Simulation summary

Formula	Space group	System	Theory	Remark	Result
ordered Ga0.5Al0.5P0.5Sb0.5(010) surface	#8	d_slab = 6.1 Å	DFT (PBEsol)	-	electron affinity 4.6 eV
V3Rh2Pt(110) surface	#123	d_slab = 3.8 Å	DFT (PBEsol)	-	density of states within about 0.2 eV of the Fermi level 1.367 states/eV per atom
V7Rh	I4/mmm	Mo substituting for V (next to 1 Rh and 13 V), 1 in 28	MS1	doubtful: it includes the strain energy of another functional's geometry	substitution energy -0.1 eV
HfPtNiIn	-	film, in (110) orientation,, about 9 Å thick, with cadmium in place of the outermost indium	optB88-vdW	-	density of states within about 0.2 eV of the Fermi level 0.567 states/eV per atom
Be2Zn3Se5(11-20) surface	#160	d_slab = 7.7 Å	DFT (LDA)	-	ionization energy 6.0 eV
Ba2CdP2(100) surface	#36	d_slab = 8.9 Å	vdW-DF-C09	-	ionization energy 3.0 eV
ordered HfPtZn0.25Cd0.75	#2	-	DFT (r2SCAN)	-	volume 18 Å³ per atom
PtSnTe	#29	neutral platinum on the tellurium site, 24-atom supercell	AM05	-	density of states within about 0.4 eV of the Fermi level 0.215 states/eV per atom
AgZnPO4	I-4	(100) surface, 5.1 Å film	SCAN+rVV10	-	electron affinity 4.5 eV
NaYTl2Cl6(11-20) surface	#148	d_slab = 11.3 Å	SOGGA	-	electron affinity 3.1 eV
Ru6Pt	#166	-	r2SCAN-L	doubtful: it includes the strain energy of another functional's geometry	formation energy 0.1 eV per atom
MgZnGeO4	Cm	-	DFT (r2SCAN)	-	density 4.530 g/cm³; mean distance to the nearest neighbour 1.811 Å; lattice constant a 10.25 Å; lattice constant b 6.140 Å; lattice constant c 7.340 Å; β of the conventional cell 134.1 °
CoTe	#129	substitutional chlorine on the tellurium site, 1 out of 16	r2SCAN+rVV10	-	substitution energy 0.2 eV
TaVWSi6	Fmm2	(010) surface, 15.8 Å film	hybrid DFT (HSE06)	doubtful: it includes the strain energy of another functional's geometry	surface energy 2.3 J/m²
CaYSe2	P4/mmm	S substituting for Se (next to 4 Ca and 2 Y), 5% S	hybrid DFT (HSE06)	-	density of states within about 0.4 eV of the Fermi level 0.260 states/eV per atom
Pb4SnSe4Te	Cm	(010) surface, 4.3 Å film	hybrid DFT (HSE06)	-	surface energy 0.2 J/m²
Zr6PdIn	#139	-	DFT (PBEsol)	-	elastic constant C33 156.3 GPa; elastic constant C44 64.23 GPa; Poisson's ratio (Hill average) 0.339; longitudinal speed of sound in a polycrystal 4.632 km/s; transverse speed of sound in a polycrystal 2.288 km/s; elastic Debye temperature 277.1 K
SrCo2Ga3	Cmcm	Fe substituting for Co, 1 in 8	hybrid DFT (HSE06)	doubtful: it includes the strain energy of another functional's geometry	substitution energy -5.3 eV
ScTiSnN	P-3m1	O substituting for N (next to 6 Ti), 1 in 8	DFT (r2SCAN)	-	density of states within about 0.4 eV of the Fermi level 0.488 states/eV per atom
RuPt3Cu2Al2	#69	-	DFT (PBEsol)	-	volume 13 Å³ per atom
Fe4CoAl2(0001) surface	#166	d_slab = 5.8 Å	vdW-DF2	-	density of states within about 0.2 eV of the Fermi level 1.052 states/eV per atom; spin polarisation near the Fermi level -36.12 %; largest spin moment on one atom 2.598 μB
TiSnS2Se2	Cm	As substituting for S (site 3 of 3), 1 in 12	DFT (LDA)	doubtful: it includes the strain energy of another functional's geometry	substitution energy 1.8 eV
CaLaNi4Ge2(11-20) surface	#187	d_slab = 6.1 Å	PET-OMat-S (machine-learned potential)	-	surface energy 1.2 J/m²
Nb3WCN3	#156	substitutional boron on the nitrogen site (site 1 of 3), 1 out of 12	hybrid DFT (HSE06)	-	density of states within about 0.4 eV of the Fermi level 0.184 states/eV per atom